Computed values

## the reaction PF3* → PF2* + F* on Si-terminated tetragonal MoSi2(112)
rev-vdW-DF2 results
P-F distance in the transition state (breaking bond): 1.75 Å
magnitude of the transition state's imaginary frequency (rigid slab): 71 cm-1
net Bader charge on the adsorbate in the transition state: -0.49 e
zero-point correction to the forward barrier: -0.03 eV

## the reaction PFO* → PO* + F* on Ir(111)
rev-vdW-DF2 results
P-F distance in the transition state (breaking bond): 2.31 Å
magnitude of the transition state's imaginary frequency (rigid slab): 192 cm-1
net Bader charge on the adsorbate in the transition state: -0.33 e
zero-point correction to the forward barrier: -0.04 eV

## the reaction PF3* → PF2* + F* on Si-terminated IrSi(011) (axes b < a < c)
rev-vdW-DF2 results
P-F distance in the transition state (breaking bond): 1.75 Å
magnitude of the transition state's imaginary frequency (rigid slab): 87 cm-1
net Bader charge on the adsorbate in the transition state: -0.21 e
zero-point correction to the forward barrier: -0.03 eV

## the reaction PF2* → PF* + F* on Al/Co-terminated CoAl(110)
rev-vdW-DF2 results
P-F distance in the transition state (breaking bond): 2.16 Å
magnitude of the transition state's imaginary frequency (rigid slab): 67 cm-1
net Bader charge on the adsorbate in the transition state: -1.06 e
zero-point correction to the forward barrier: -0.03 eV